Calculated properties

Ge₂SSe, isolated sheet, strained +1.5% along both in-plane axes
functional: PBEsol
remark: without LO-TO splitting
top zone-centre optical mode: 317 cm^-1

In₂GaPAs₂ (No. 71), at 4 GPa
functional: PBE
calculated VBM–CBM gap: 0.00 eV

NiZn (No. 221), using the AgZn cell parameters
functional: PBE
magnetization M: 0.00 μB per atom

stumpflite (PtSb)
functional: PBE
density of electronic states g(E) within roughly 0.2 eV on either side of the Fermi level: 0.485 states/eV per atom
⟨vF⟩: 7.584 10⁵ m/s
unscreened plasma energy averaged over polarisation directions: 6.434 eV
intraband plasma energy for polarisation parallel to the basal plane: 6.511 eV
c-axis unscreened plasma energy: 6.276 eV
direction-averaged ρλ: 10.40 10⁻¹⁶ Ω m²

β-tin Ge (No. 141)
functional: PBE
density of electronic states g(E) within roughly 0.2 eV on either side of the Fermi level: 0.419 states/eV per atom
⟨vF⟩: 13.29 10⁵ m/s

Li₂CdPb (No. 225), using the Li₂MgPb cell parameters
functional: revPBE
density of electronic states g(E) within roughly 0.2 eV on either side of the Fermi level: 0.348 states/eV per atom
⟨vF⟩: 10.41 10⁵ m/s

Ti₂VCN₂ (No. 164)
functional: PBEsol
remark: doubtful
density of electronic states g(E) within roughly 0.2 eV on either side of the Fermi level: 0.468 states/eV per atom

PtSe₂, isolated sheet
functional: PBEsol
lattice parameter a: 3.696 Å
nearest-neighbor distance averaged over all atoms: 2.497 Å
thickness excluding van der Waals radii: 2.594 Å
min. Pt–1NN distance: 2.497 Å
distance from platinum to the furthest atom in its first coordination sphere: 2.497 Å